Simulation summary

Calculations on tetragonal Ca-Mg-Cu compound CaMg2Cu2 (I4/mmm) with DFT-PBEsol yield a lowest zone-centre optic mode frequency (negative when imaginary) of 113.6 1/cm.

With TM, we obtain for ZrNbAs (I4/mmm) (-0.8% biaxial strain in the (001) plane) a DOS within ~0.2 eV of EF of 0.530 states/eV per atom and a mean in-plane normal stress in the tension-positive convention of -2.364 GPa.

With MACE-MPA-0 (machine-learned potential), we obtain for tetragonal Y-Nb-Ni compound YNb2Ni2 (I4/mmm) (remark: without LO-TO splitting) an ω_max(Γ) of 207 1/cm.

Calculations on Cd3Zn2S4Se (R3m) (-1% uniaxial strain along [11-20]) with DFT-PBEsol yield a calculated direct band gap of 0.643 eV.